{"compound": "1T-silicon ditelluride", "space_group": "P-3m1, #164", "system": "under uniaxial strain of +2.4% in the [1-100] direction", "method": "HISS", "remark": "doubtful: the k-mesh, or the interpolation on it, may be too coarse", "density of states within about 0.2 eV of the Fermi level [states/eV per atom]": 0.277, "mean Fermi velocity [10⁵ m/s]": 5.206}
{"compound": "Co2Ir3", "space_group": "I4/mmm, #139", "method": "PBEsol+SOC", "density of states within about 0.2 eV of the Fermi level [states/eV per atom]": 1.293, "largest spin moment on one atom [μB]": 1.070, "largest orbital moment on one atom, in size [μB]": 0.074}
{"compound": "ordered Sn0.5Ge1.5Pb3", "space_group": "Imm2, #44", "method": "r2SCAN", "density of states within about 0.2 eV of the Fermi level [states/eV per atom]": 0.191}
{"compound": "Ni3Ru", "space_group": "Pm-3m, #221", "system": "at the lattice parameters of RuPd3", "method": "OFR2", "density of states within about 0.2 eV of the Fermi level [states/eV per atom]": 1.240, "mean Fermi velocity [10⁵ m/s]": 2.302, "spin polarisation near the Fermi level [%]": -56.09, "largest spin moment on one atom [μB]": 1.982}
{"compound": "Rh3Mn2Ge", "space_group": "P-3m1, #164", "system": "under 6 GPa", "method": "r²SCAN+rVV10", "density of states within about 0.2 eV of the Fermi level [states/eV per atom]": 0.243, "spin polarisation near the Fermi level [%]": 61.60, "largest spin moment on one atom [μB]": 3.847}
{"compound": "Ag2Se3", "space_group": "Immm", "system": "on the lattice of Ag2Te3", "method": "HSE06", "density of states within about 0.2 eV of the Fermi level [states/eV per atom]": 0.309}
{"compound": "Zr4MgN5", "space_group": "Immm, #71", "system": "(001)-plane biaxial strain: +1.5%", "method": "vdW-DF-C09", "density of states within about 0.2 eV of the Fermi level [states/eV per atom]": 0.255}
{"compound": "TaTiVC3", "space_group": "Imm2, #44", "method": "PBEsol", "density of states within about 0.2 eV of the Fermi level [states/eV per atom]": 0.382}